Simulation summary

r2SCAN on r2SCAN+rVV10 geometries run on organosilicate glass (SiCOH) with one methyl group to three Si (modelled as Si30C10O55H30), reaction Si-CH3 + CH3OH → Si-OCH3 + CH4 of one molecule with one Si-CH3 bond, at one 1.83 Å bond picked as typical, with the attacked Si bonded to O at 1.61, O at 1.62, O at 1.64 and C at 1.83 Å, and the leaving C to 3 H and 1 Si at angles of 110°, 111° and 112° to the bond (remark: not checked against measurements; the glass is a bond-switching model) finished: E(pre-reaction complex) − E(empty glass) − E(free molecule) = 0.12 eV
r2SCAN + transition-state theory run on H interstitial in amorphous Ga-Zn-O (Ga:Zn = 2:1) (remark: a learned potential made the glass; the activation energy is too high, to judge by measurements) finished: standard deviation across samples of the Arrhenius activation energy of defect diffusion, charge state +1, 100 to 400 °C = 0.14 eV
DD-PBE0 on HSE06 geometries run on monoclinic Ga₂O₃, Be-on-Ga substitution neighboring a Mg-on-Ga substitution (Be_Ga–Mg_Ga), charge -1, spin 1/2, on the Ga site with 4 O at a mean 1.84 Å and the Ga site with 6 O at a mean 2.00 Å, about C1 symmetry, nucleus: O with 1 Be at 1.73 Å, 1 Ga at 1.91 Å and 1 Mg at 2.17 Å, with the most spin finished: ¹⁷O A_iso = -57.9 MHz, ¹⁷O anisotropic hfi parameter (A∥ − a)/2 = -128 MHz, ¹⁷O quadrupole coupling constant = -12.9 MHz, net unpaired spin inside the atomic Voronoi polyhedron = 0.844 electrons
ωB97M-V/SMD//B3LYP-D4 run on sixth transition state in the aqueous cleavage of the Si-N bond of Si(NH2)3-NHSi(OH)3 (a cluster model of silicon nitride) by HF with H3O⁺, 3 further explicit waters, etchant at 1 mol/L, its parts already together, associative path; at this point: H transfer finished: Si-N WBO (bond to leaving group) = 0.46, IAO net charge q(Si) of the central atom = 1.78 e, charge of the departing N atom in the intrinsic atomic orbital basis = -0.95 e
r2SCAN molecular dynamics run on bare Si(100), with buckled dimers (p(2×2)), one impact of a neutral 50 eV Ar atom, incident along the normal, on a line that passes 1.31 Å from Si 0.7 Å below the top and 0.90 Å from Si 1.4 Å below the top, slab at 0 K, depths below the host's highest atom, negative above it (remark: one trajectory, not a mean) finished: distance from the projectile to the nearest atom at 0.8 fs = 3.77 Å, distance from the projectile to the nearest atom at 5 fs = 3.17 Å, distance from the projectile to the nearest atom at 9.2 fs = 2.59 Å, distance from the projectile to the nearest atom at 13.5 fs = 2.07 Å, distance from the projectile to the nearest atom at 17.9 fs = 1.66 Å, distance from the projectile to the nearest atom at 23.2 fs = 1.49 Å
RPBE//rev-vdW-DF2 run on the reaction AlCl3* → AlCl2* + Cl* on Al/Ni-terminated NiAl(110) precovered with 8.5 CO per nm², 0.94 nm² cell (remark: the barrier may be too high, as the path starts above the reactants' lowest state; the saddle has no imaginary mode on a rigid slab; any barrier to entering the layer is left out) finished: apparent activation barrier, referenced to the gas-phase reactant = 1.85 eV
r2SCAN+rVV10 run on α-cristobalite SiO₂(101) slab bearing 4.9 single silanols (≡Si-OH) per square nanometer of surface, gain peak (mostly the scissor of CH2 bonded to two C; the higher in wavenumber of 2 such) in the infrared difference spectrum (after less before, reacting groups only, field normal to the surface, 20 cm-1 line width) of the step O-H* + Ir(EtCp)(cod) → O-Ir(cod)* + EtCpH (cod = 1,5-cyclooctadiene), lateral cell size 1.6 nm² (remark: such values missed their lab check in r2SCAN+rVV10; the product may have lower forms) finished: ω_harm = 1504 cm⁻¹
rev-vdW-DF2 run on CHCHCCHC* on Ir(100) finished: q_ads (Bader) = -0.66 e, work function change upon adsorption at one adsorbate per 1.19 nm² = -0.69 eV, upper end of the adsorbate's harmonic vibrational spectrum = 3038 cm⁻¹
DFT-HSE06 run on sapphire (Al2O3), Bi on Al's site, charge -1, spin 1/2, about C3 symmetry, nucleus: O with 3 Al at 1.80 to 1.91 Å, 2.6 Å from the atom with the most spin, mean of 3 alike finished: ¹⁷O principal hyperfine coupling constant (smallest in magnitude) = -46.5 MHz, oxygen-17 hyperfine interaction tensor eigenvalue with the middle absolute value = -46.5 MHz, ¹⁷O A-tensor eigenvalue of largest magnitude = -68.0 MHz, A_iso^core(¹⁷O) = 5.02 MHz
PW6B95-D3(BJ)//ωB97X-D3(BJ) run on protonolysis reaction WOF₄(g) + CH₃SH(g) → WO(CH₃S)F₃(g) + HF(g) (remark: the same calculation in ωB97M-V missed its lab check on activation energies; the saddle lies below the separated products) finished: activation enthalpy at 298 K relative to the separated reactants on the singlet surface = 37.6 kJ mol⁻¹
HSE06 at r2SCAN's lattice run on wurtzite GaN, Be-on-Ga substitution neighboring a Mn-on-Ga substitution (Be_Ga–Mn_Ga), charge +1, Cs symmetry, local vibrational mode: the 3rd highest of 3 found about its light atoms, in a phonon gap (remark: its lab check passed, but had no case like this) finished: harmonic vibrational wavenumber = 430 cm⁻¹
harmonic transition-state theory on r2SCAN+rVV10//rev-vdW-DF2 run on Mo–(CH₃)₃CN bond scission step Mo((CH₃)₃CN)2(N(CH₃)₂)2* → Mo((CH₃)₃CN)(N(CH₃)₂)2* + (CH₃)₃CN* on an Mo(321) surface carrying 7.8 O atoms nm⁻², simulation cell of 1.67 nm² in the surface plane (remark: the same calculation in rev-vdW-DF2 missed its lab check on clean surfaces' barriers; may be too fast, as any rise to the separated fragments isn't counted) finished: log10 of the reactive sticking probability at 300 °C, assuming no blocking by the layer = 0.0